Simulation summary

1. PbMoO₃ (Pm3̄m, #221), 20 GPa: optB88-vdW density of states within about 0.2 eV of the Fermi level 0.377 states/eV per atom
2. CuZnS₂ (P3m1, #156), (0001) biaxial strain, ε = +1%: GGA-PBE density of states within about 0.2 eV of the Fermi level 0.518 states/eV per atom, mean Fermi velocity 3.601 10⁵ m/s, energy relative to the unstrained cell 1.600 meV/atom, mean in-plane stress, positive in tension 1.360 GPa
3. PtCu6Al (R-3m): LDA density of states within about 0.2 eV of the Fermi level 0.343 states/eV per atom
4. TiAl (R3̄m, #166): GGA-PBE density of states within about 0.2 eV of the Fermi level 1.109 states/eV per atom, mean Fermi velocity 2.766 10⁵ m/s
5. BiSbSe₃ (Immm, #71): r²SCAN density of states within about 0.2 eV of the Fermi level 0.427 states/eV per atom
6. TaVRe (Imma, #74), -1% [001] uniaxial strain: r²SCAN density of states within about 0.2 eV of the Fermi level 0.744 states/eV per atom
7. Pt₃Cu (Pmmm, #47), +2.4% [001] uniaxial strain: LDA density of states within about 0.2 eV of the Fermi level 1.354 states/eV per atom, mean Fermi velocity 2.798 10⁵ m/s, energy relative to the unstrained cell 3.952 meV/atom, uniaxial stress, positive in tension 3.599 GPa
8. ordered Ga₀.₅In₀.₅ (R3̄m, #166): GGA-PBE density of states within about 0.2 eV of the Fermi level 0.384 states/eV per atom, mean Fermi velocity 13.37 10⁵ m/s
9. CdSnSb₂ (R3m, #160), +1.5% [11̄00] uniaxial strain: GGA-PBEsol density of states within about 0.2 eV of the Fermi level 0.218 states/eV per atom, mean Fermi velocity 4.540 10⁵ m/s, energy relative to the unstrained cell 0.912 meV/atom, uniaxial stress, positive in tension 0.547 GPa
10. beta-NiZn (Pm-3m): GGA-PBEsol density of states within about 0.2 eV of the Fermi level 0.576 states/eV per atom, mean Fermi velocity 4.538 10⁵ m/s, elastic constant C12 178.3 GPa, elastic constant C44 124.1 GPa
11. Mo (Im3̄m, #229): LDA density of states within about 0.2 eV of the Fermi level 0.591 states/eV per atom, mean Fermi velocity 8.263 10⁵ m/s
12. ZrPt (Pm-3m): r2SCAN+rVV10 density of states within about 0.2 eV of the Fermi level 0.913 states/eV per atom, mean Fermi velocity 5.967 10⁵ m/s
13. Zr₆AlSb (C2/m, #12), (001) biaxial strain, ε = +1%: GGA-PBEsol density of states within about 0.2 eV of the Fermi level 1.066 states/eV per atom, energy relative to the unstrained cell 1.133 meV/atom, mean in-plane stress, positive in tension 1.065 GPa
14. B2 NiAl (Pm3̄m, #221), in the unit cell of RuAl: RPBE density of states within about 0.2 eV of the Fermi level 0.481 states/eV per atom, largest spin moment on one atom 0.000 μB
15. YInN₂ (P4/mmm, #123): LDA (VWN) (remark: doubtful) density of states within about 0.2 eV of the Fermi level 0.048 states/eV per atom
16. CdNiTiTe₄, nanosheet, +1.5% equibiaxial in-plane strain: GGA-PBEsol density of states within about 0.2 eV of the Fermi level 0.863 states/eV per atom, largest spin moment on one atom 0.010 μB
17. CrMoN2 (P-3m1): GGA-PBE (remark: doubtful) density of states within about 0.2 eV of the Fermi level 0.689 states/eV per atom, mean Fermi velocity 4.320 10⁵ m/s
18. IrCo2 (P-3m1), +0.8% biaxial strain in the (0001) plane: LDA density of states within about 0.2 eV of the Fermi level 1.020 states/eV per atom, spin polarisation near the Fermi level -15.01 %, largest spin moment on one atom 1.584 μB
19. Cu₃Se₂ (Cmm2, #35), (001) biaxial strain, ε = -3.6%: vdW-DF-C09 density of states within about 0.2 eV of the Fermi level 0.743 states/eV per atom, mean in-plane stress, positive in tension -1.795 GPa
20. AuAgGa₂ (Fm3̄m, #225): r²SCAN density of states within about 0.2 eV of the Fermi level 0.345 states/eV per atom, mean Fermi velocity 12.24 10⁵ m/s
21. Ti₂CoCu (P4/mmm, #123), +2% [100] uniaxial strain: GGA-PBEsol density of states within about 0.2 eV of the Fermi level 1.168 states/eV per atom, mean Fermi velocity 2.616 10⁵ m/s, energy relative to the unstrained cell 1.656 meV/atom, uniaxial stress, positive in tension 2.567 GPa
22. ordered Si₁.₅Ge₀.₅C (I4̄m2, #119): r²SCAN density of states within about 0.2 eV of the Fermi level 0.188 states/eV per atom
23. IrRuCl6, sheet, -1% uniaxial strain along a shortest lattice vector: GGA-PBEsol density of states within about 0.2 eV of the Fermi level 0.859 states/eV per atom, spin polarisation near the Fermi level -92.12 %, largest spin moment on one atom 0.638 μB, energy relative to the unstrained cell 0.449 meV/atom, uniaxial stress, positive in tension -0.263 N/m
24. Zr₃RuN₄ (P6̄m2, #187): RPBE density of states within about 0.2 eV of the Fermi level 0.551 states/eV per atom